DFT results

gaseous BCl(OMe) (name: chloro(methoxo)boron) was studied in PBE0-D3(BJ)//ωB97X-D3(BJ) (remark: not checked against measurements), where its vertical IE equals 8.44 eV, its IP_ad equals 6.67 eV, its vertical EA equals 0.29 eV, its adiabatic electron affinity (AEA) equals 0.75 eV and its vertical electron detachment energy of the anion equals 1.43 eV.
gaseous RhH(PF3) (name: hydrido(trifluorophosphine)rhodium) was studied in B2GP-PLYP-D3(BJ)//ωB97X-D3(BJ) (remark: not checked against measurements), where its vertical IE equals 8.43 eV, its IP_ad equals 8.13 eV, its vertical EA equals 0.65 eV, its adiabatic electron affinity (AEA) equals 1.50 eV and its vertical electron detachment energy of the anion equals 2.92 eV.
Within PBE0-D3(BJ)//ωB97X-D3(BJ), gaseous Rh(acac)(C4H6) (name: (acetylacetonato)(butadiene)rhodium) (remark: not checked against measurements) is found to have a vertical IE of 7.32 eV, an IP_ad of 7.10 eV, an adiabatic electron affinity (AEA) of 0.25 eV and a vertical electron detachment energy of the anion of 1.06 eV.
gaseous Hf(EtCp)(NMe2)2 (name: bis(dimethylamido)(ethylcyclopentadienyl)hafnium) was studied in B2GP-PLYP-D3(BJ)//ωB97X-D3(BJ) (remark: not checked against measurements), where its vertical IE equals 5.27 eV and its adiabatic ionization energy (AIE) including structural rearrangement of the cation equals 4.81 eV.